[PET-OMAD-S (machine-learned potential)] tetragonal TaTiC2 in P4/mmm, no. 123: B_0 = 271 GPa
[DFT-PBEsol] rhombohedral GaY3N4 in R-3m, no. 166: B_0 = 177 GPa
[PET-MAD-S 1.6 (machine-learned potential)] cubic ordered In0.5Ga0.5Sb in F-43m, no. 216: B_0 = 44 GPa
[DFT-r2SCAN] t-Te (remark: doubtful: it relaxed to a cell whose proportions differ from the given one's by over 8%): B_0 = 16 GPa; vs experiment: bulk modulus 23 GPa (298 K, isothermal)
[PET-MAD-S 1.6 (machine-learned potential)] rhombohedral Ti2Hf2C3N in R3m, no. 160: B_0 = 229 GPa
[WC] chalcopyrite MgSiAs2: B_0 = 61 GPa
[DFT-PBEsol] tetragonal NbTaCs2O6 in P4/mmm, no. 123: B_0 = 187 GPa
[SevenNet-0 (machine-learned potential)] trigonal Al2GaN3 in P3m1, no. 156: B_0 = 195 GPa
[DFT-PBE] tetragonal ordered Hf0.5Ti0.5N in P4/nmm, no. 129: B_0 = 252 GPa
[SevenNet-l3i5 (machine-learned potential)] orthorhombic Cd3Au2Ni3 in Pmmm, no. 47: B_0 = 125 GPa
[PET-MAD-S 1.6 (machine-learned potential)] Sc5InN6 in C2/m: B_0 = 188 GPa
[MACE-MPA-0 (machine-learned potential)] trigonal ordered In0.5Al0.5N in P3m1, no. 156: B_0 = 146 GPa